{"compound": "hexagonal ZnGa4Sn", "space_group": "P6/mmm", "method": "r2SCAN", "CIELAB lightness L*": 96, "CIELAB a*": 1, "CIELAB b* (+ yellow, − blue)": 0.00, "chroma (C*_ab)": 1}
{"compound": "orthorhombic HfZr2NiAg2Al3", "space_group": "Amm2", "method": "r2SCAN", "CIELAB lightness L*": 77, "CIELAB a*": -1, "CIELAB b* (+ yellow, − blue)": 4, "chroma (C*_ab)": 4}
{"compound": "Ca2Pt6P", "space_group": "C2/m", "method": "r2SCAN", "CIELAB lightness L*": 80, "CIELAB a*": 3, "CIELAB b* (+ yellow, − blue)": 6, "chroma (C*_ab)": 7}
{"compound": "EuCu2", "space_group": "Imma", "method": "r2SCAN", "CIELAB lightness L*": 81, "CIELAB a*": -1, "CIELAB b* (+ yellow, − blue)": 7, "chroma (C*_ab)": 7}
{"compound": "orthorhombic La3Ir2Pd2Sn4", "space_group": "Immm", "method": "r2SCAN", "CIELAB lightness L*": 72, "CIELAB a*": 2, "CIELAB b* (+ yellow, − blue)": 2, "chroma (C*_ab)": 3}
{"compound": "cubic Y12Rh6In", "space_group": "Im-3", "method": "r2SCAN", "CIELAB lightness L*": 78, "CIELAB a*": 1, "CIELAB b* (+ yellow, − blue)": 0.00, "chroma (C*_ab)": 1}
{"compound": "hexagonal LiMgTl", "space_group": "P63/mmc", "method": "r2SCAN", "CIELAB lightness L*": 87, "CIELAB a*": 5, "CIELAB b* (+ yellow, − blue)": -1, "chroma (C*_ab)": 5}
{"compound": "monoclinic CuMgSbSe3", "space_group": "P21/m", "method": "r2SCAN", "CIELAB lightness L*": 71, "CIELAB a*": -3, "CIELAB b* (+ yellow, − blue)": -4, "chroma (C*_ab)": 5}
{"compound": "orthorhombic Zr6SnSb", "space_group": "Amm2", "method": "r2SCAN", "CIELAB lightness L*": 78, "CIELAB a*": 0.00, "CIELAB b* (+ yellow, − blue)": 5, "chroma (C*_ab)": 5}
{"compound": "tetragonal LaSc3Ag4", "space_group": "P4/mmm", "method": "r2SCAN", "CIELAB lightness L*": 72, "CIELAB a*": 6, "CIELAB b* (+ yellow, − blue)": 1, "chroma (C*_ab)": 6}
{"compound": "orthorhombic LaRuZn4", "space_group": "Pmma", "method": "r2SCAN", "CIELAB lightness L*": 75, "CIELAB a*": 3, "CIELAB b* (+ yellow, − blue)": 1, "chroma (C*_ab)": 3}
{"compound": "hexagonal EuPdP", "space_group": "P63/mmc", "method": "r2SCAN", "CIELAB lightness L*": 72, "CIELAB a*": 0.00, "CIELAB b* (+ yellow, − blue)": 5, "chroma (C*_ab)": 5}
{"compound": "KLiLaTe4", "space_group": "P4/nmm", "method": "r2SCAN+rVV10", "CIELAB lightness L*": 61, "CIELAB a*": 27, "CIELAB b* (+ yellow, − blue)": 15, "chroma (C*_ab)": 31}
{"compound": "tetragonal La2PdAu3Sn4", "space_group": "P-4m2", "method": "r2SCAN", "CIELAB lightness L*": 79, "CIELAB a*": 0.00, "CIELAB b* (+ yellow, − blue)": 4, "chroma (C*_ab)": 4}
{"compound": "rhombohedral Sc2Ru3Ga", "space_group": "R-3m", "method": "r2SCAN", "CIELAB lightness L*": 81, "CIELAB a*": 2, "CIELAB b* (+ yellow, − blue)": 3, "chroma (C*_ab)": 4}
{"compound": "MoSb2Se", "space_group": "P21/c", "method": "r2SCAN", "CIELAB lightness L*": 75, "CIELAB a*": -2, "CIELAB b* (+ yellow, − blue)": 1, "chroma (C*_ab)": 2}
{"compound": "tetragonal TaCrP", "space_group": "P4/nmm", "method": "r2SCAN", "CIELAB lightness L*": 81, "CIELAB a*": -3, "CIELAB b* (+ yellow, − blue)": -1, "chroma (C*_ab)": 3}
{"compound": "Sr2AgSi", "space_group": "P21/m", "method": "r2SCAN", "CIELAB lightness L*": 74, "CIELAB a*": 5, "CIELAB b* (+ yellow, − blue)": 7, "chroma (C*_ab)": 9}
{"compound": "tetragonal La2Pd5Zn", "space_group": "I4mm", "method": "r2SCAN", "CIELAB lightness L*": 74, "CIELAB a*": 2, "CIELAB b* (+ yellow, − blue)": 6, "chroma (C*_ab)": 6}
{"compound": "Ca2Rh4AlSi3", "space_group": "P-4m2", "method": "r2SCAN", "CIELAB lightness L*": 80, "CIELAB a*": 4, "CIELAB b* (+ yellow, − blue)": 6, "chroma (C*_ab)": 8}
{"compound": "hexagonal NbAu2", "space_group": "P6/mmm", "method": "r2SCAN", "CIELAB lightness L*": 84, "CIELAB a*": -2, "CIELAB b* (+ yellow, − blue)": 6, "chroma (C*_ab)": 7}
{"compound": "tetragonal BaMgZnSn2", "space_group": "I-4m2", "method": "r2SCAN", "CIELAB lightness L*": 79, "CIELAB a*": -4, "CIELAB b* (+ yellow, − blue)": 2, "chroma (C*_ab)": 5}
{"compound": "monoclinic La6MgRu2", "space_group": "C2/m", "method": "r2SCAN", "CIELAB lightness L*": 80, "CIELAB a*": -1, "CIELAB b* (+ yellow, − blue)": 1, "chroma (C*_ab)": 1}
{"compound": "cubic MoFe5", "space_group": "F-43m", "method": "r2SCAN", "CIELAB lightness L*": 81, "CIELAB a*": 1, "CIELAB b* (+ yellow, − blue)": 4, "chroma (C*_ab)": 4}